At the r2SCAN level, Mo at the Σ9 symmetric tilt boundary with GB plane (114) and tilt axis [11̄0] in bcc W (most stable site, solute coverage of 1 atom per 0.85 nm²) shows a shortest Mo-W distance from the solute of 2.66 Å, a Bader charge of the Mo solute of 0.41 e and a Voronoi volume of the Mo solute of 19.9 Å³.